DFT results

trigonal NaLa$_{12}$Ag$_3$Ge$_4$S$_{28}$ [P3, trigonal] was studied in r2SCANh, where its magnetic moment equals 0.00 μB per atom.

Fe7Co2 [P-3m1] was studied in r2SCAN+rVV10, where its magnetic moment equals 2.44 μB per atom.

Within r2SCAN+rVV10, NaCuMgTe2 [P2/m] is found to have a magnetic moment of 0.00 μB per atom.

Within r2SCAN+U, monoclinic ordered Sr$_{0.25}$Ca$_{0.75}$VP$_2$O$_8$ [C2/m, monoclinic] is found to have a magnetic moment of 0.00 μB per atom.

Within DFT-r2SCAN, tetragonal Ba$_3$Cu$_2$O$_6$ [I4/mmm, tetragonal] is found to have a magnetic moment of 0.00 μB per atom.

Within r2SCAN+rVV10, Y4BCl5 [C2/m] is found to have a magnetic moment of 0.00 μB per atom.

Within DFT-PBEsol, orthorhombic SnB$_4$O$_7$ [Pmn2$_1$, orthorhombic] is found to have a magnetic moment of 0.00 μB per atom.

Within DFT-HSE06, PbSn(BO3)2 [R-3] is found to have a magnetic moment of 0.00 μB per atom.

Within DFT-r2SCAN, HP-LaPtSn is found to have a magnetic moment of 0.00 μB per atom.

Within DFT-HSE06, monoclinic Ca$_2$Nb$_2$O$_7$ [P2$_1$, monoclinic] is found to have a magnetic moment of 0.00 μB per atom.

orthorhombic TlBF$_4$ [Pnma, orthorhombic] was studied in r2SCAN+rVV10, where its magnetic moment equals 0.00 μB per atom.

Within DFT-r2SCAN, Ti7TaC8 [Fm-3m] is found to have a magnetic moment of 0.00 μB per atom.

Within DFT-r2SCAN, orthorhombic NdZrIr [Pnma, orthorhombic] (remark: 4f moments left out) is found to have a magnetic moment of 0.00 μB per atom.

Within DFT-PBEsol, orthorhombic Nd$_3$B$_2$N$_4$ [Immm, orthorhombic] (remark: 4f moments left out) is found to have a magnetic moment of 0.00 μB per atom.

Within r2SCAN+U, tetragonal Ca$_{15}$Cu$_{16}$MgO$_{32}$ [I4/mmm, tetragonal] is found to have a magnetic moment of 0.00 μB per atom.

cubic AgPd$_5$Te$_8$ [F$\bar{4}$3m, cubic] was studied in DFT-r2SCAN, where its magnetic moment equals 0.00 μB per atom.

Within r2SCAN+rVV10, tetragonal Y$_3$Ge$_6$N$_{11}$ [P4bm, tetragonal] is found to have a magnetic moment of 0.00 μB per atom.

Within r2SCAN+rVV10, orthorhombic Li$_2$TaO$_3$ [Immm, orthorhombic] is found to have a magnetic moment of 0.00 μB per atom.

Within DFT-r2SCAN, monoclinic Na$_2$OsO$_5$ [Cc, monoclinic] is found to have a magnetic moment of 0.00 μB per atom.

3R-NbS$_2$ was studied in r2SCAN+D4, where its magnetic moment equals 0.00 μB per atom.

Within DFT-r2SCAN, cubic ordered Sn$_{0.125}$Si$_{0.875}$ [P$\bar{4}$3m, cubic] is found to have a magnetic moment of 0.00 μB per atom.

monoclinic Cr(BF$_4$)F [C2/c, monoclinic] was studied in DFT-r2SCAN (remark: the magnetic order is undecided), where its magnetic moment equals 0.57 μB per atom.

Within DFT-HSE06, TlAgTi4(PO4)6 [R-3] is found to have a magnetic moment of 0.00 μB per atom.

Within DFT-r2SCAN, orthorhombic Sc$_6$Cu$_5$Ge [Immm, orthorhombic] is found to have a magnetic moment of 0.00 μB per atom.